First-principles data

Formula, Symmetry, System, Theory, Result
ordered Hf0.5Zr0.5C, R-3m, -2.4% isotropic strain within the (0001) plane, DFT (PBEsol), "near-Fermi-level density of states (DOS, window half-width ≈ 0.2 eV) 0.146 states/eV per atom; strain energy per atom 24.55 meV atom⁻¹; average in-plane stress (tensile positive) -13.56 GPa"
BaN2, C2/c, -3.6% uniaxial strain along [100], PBE+D3, "near-Fermi-level density of states (DOS, window half-width ≈ 0.2 eV) 0.486 states/eV per atom"
Hg2Sn2SeTe3, P4/mmm, at the lattice parameters of Pb2Sn2SeTe3, DFT (PBE), "near-Fermi-level density of states (DOS, window half-width ≈ 0.2 eV) 0.413 states/eV per atom"
LiRu3Si2 (lithium ruthenium silicide), P6/mmm, -, DFT (r2SCAN), "near-Fermi-level density of states (DOS, window half-width ≈ 0.2 eV) 0.698 states/eV per atom; near-E_F spin polarization -21.92 %; largest local spin magnetic moment μ_spin 0.826 μB"
Pt2Ir2SiGe3, Pm, -, DFT (PBE), "near-Fermi-level density of states (DOS, window half-width ≈ 0.2 eV) 0.156 states/eV per atom"
IrRu3 intermetallic, R-3m, -, DFT-LDA, "near-Fermi-level density of states (DOS, window half-width ≈ 0.2 eV) 1.029 states/eV per atom; mean Fermi velocity ⟨v_F⟩ 6.034 10⁵ m/s"
NiAs-type scandium monotelluride, -, starting from the NiAs-type structure, DFT (PBEsol), "near-Fermi-level density of states (DOS, window half-width ≈ 0.2 eV) 0.772 states/eV per atom; mean Fermi velocity ⟨v_F⟩ 3.457 10⁵ m/s"
Ir3Rh intermetallic, C2/m, sheared by +3.38% between the [100] and [010] axes, DFT (PBE), "near-Fermi-level density of states (DOS, window half-width ≈ 0.2 eV) 1.033 states/eV per atom; strain energy per atom 9.132 meV atom⁻¹; shearing stress (τ) 5.971 GPa"